We ran vdW-DF3-opt2 on monoclinic Ti2V3C4 (titanium vanadium carbide) (space group No. 12) and found that its density of states within about 0.4 eV of the Fermi level is 0.436 states/eV per atom. When orthorhombic La2SnSe5 (lanthanum tin selenide) (space group No. 55) is calculated with r²SCAN+SOC, the density of states within about 0.4 eV of the Fermi level is 0.129 states/eV per atom. We ran r²SCAN+D3(BJ)-ATM on the S_{O} defect (site 2 of 3) in orthorhombic Sr2Cu3O5 (strontium copper oxide) (space group No. 65) (substitution level 1/20) and found that its density of states within about 0.4 eV of the Fermi level is 0.254 states/eV per atom. When cubic Nb-Ir-Cu compound NbIrCu4 (space group No. 216) is calculated with HISS (remark: doubtful: the average over energy may be far from the value at the Fermi level itself, and can even change the other way), the density of states within about 0.4 eV of the Fermi level is 0.119 states/eV per atom. We ran r²SCAN+SOC on the Pt_{Sn} defect in monoclinic Cu2SnTe3 (copper tin telluride) (space group No. 8) (substitution level 1/5) and found that its density of states within about 0.4 eV of the Fermi level is 0.309 states/eV per atom. When the Pb_{Pt} defect (next to 2 Cu and 10 Pt) in cubic Pt-Cu compound Pt7Cu (space group No. 225) (with 14.3% lead) is calculated with DFT-LDA, the density of states within about 0.4 eV of the Fermi level is 0.688 states/eV per atom. When the Au_{Al} defect (site 1 of 3) in orthorhombic Al6Mn (substitution level 1/24) is calculated with HSE, the density of states within about 0.4 eV of the Fermi level is 0.247 states/eV per atom. We ran HSE on the C_{N} defect (next to 3 Ta and 3 Ti) in trigonal Ti3TaAl2N2 (titanium tantalum aluminum nitride) (space group No. 156) (substitution level 1/8) and found that its density of states within about 0.4 eV of the Fermi level is 0.320 states/eV per atom. We ran HSE on Sc6Ge2PS3 (space group P-1) and found that its density of states within about 0.4 eV of the Fermi level is 0.181 states/eV per atom. We ran r²SCAN on monoclinic Hf8Co4Sn3Sb (hafnium cobalt tin antimonide) (space group No. 8) and found that its density of states within about 0.4 eV of the Fermi level is 0.668 states/eV per atom and its energy of mixing from Hf2CoSn and Hf2CoSb in the P21/m structure is 0.576 meV/atom. We ran N12 on the O_{N} defect (site 2 of 4) in triclinic ordered Hf0.375Zr0.625N (space group No. 2) (substitution level 1/16) and found that its density of states within about 0.4 eV of the Fermi level is 0.320 states/eV per atom. When trigonal CN2NbZr2 (space group No. 164) is calculated with HSE, the density of states within about 0.4 eV of the Fermi level is 0.257 states/eV per atom. When Si substituting for Ge in SrPt4Ge12 (space group Im-3) (8.33% Si) is calculated with HISS, the density of states within about 0.4 eV of the Fermi level is 0.367 states/eV per atom. When the Ca_{Ba} defect in monoclinic Ba-Ir-Cu compound BaIrCu (space group No. 12) (substitution level 1/12) is calculated with r²SCAN+SOC, the density of states within about 0.4 eV of the Fermi level is 0.453 states/eV per atom. When a neutral Hf-on-Mn antisite in Hf2Mn3Ga (space group R-3m) (24-atom cell) is calculated with r²SCAN, the density of states within about 0.4 eV of the Fermi level is 0.792 states/eV per atom. When tetragonal Sr2CaPd3Sb4 (strontium calcium palladium antimonide) (space group No. 115) is calculated with AM05, the density of states within about 0.4 eV of the Fermi level is 0.430 states/eV per atom. We ran optB88-vdW on rhombohedral AsSSc2 (space group No. 166) and found that its density of states within about 0.4 eV of the Fermi level is 0.417 states/eV per atom. We ran GGA-PBEsol on La2PdZnAs2O2 (space group P-4m2) and found that its density of states within about 0.4 eV of the Fermi level is 0.386 states/eV per atom. When Sr3Mg2In9 (space group C2/m) is calculated with rev-vdW-DF2, the density of states within about 0.4 eV of the Fermi level is 0.396 states/eV per atom. We ran GGA-PBEsol on the Sc_{Hf} defect in orthorhombic ordered Hf0.25Zr0.75Bi (space group No. 59) (substitution level 1/4) and found that its density of states within about 0.4 eV of the Fermi level is 0.598 states/eV per atom. We ran SCAN on the I_{Te} defect (site 1 of 4) in trigonal TiMoTe4 (titanium molybdenum telluride) (space group No. 164) (substitution level 1/24) and found that its density of states within about 0.4 eV of the Fermi level is 0.344 states/eV per atom. When cubic Zn-Al compound Zn7Al (space group No. 225) is calculated with HSE, the density of states within about 0.4 eV of the Fermi level is 0.277 states/eV per atom. When tetragonal ordered ScTe0.5Se0.5 (space group No. 123) is calculated with r²SCAN, the density of states within about 0.4 eV of the Fermi level is 0.733 states/eV per atom and the energy of mixing from ScSe and ScTe in the Fm-3m structure is 66.47 meV/atom. We ran GGA-PBEsol on Mg4AuCu2Al (space group C2/m) and found that its density of states within about 0.4 eV of the Fermi level is 0.298 states/eV per atom.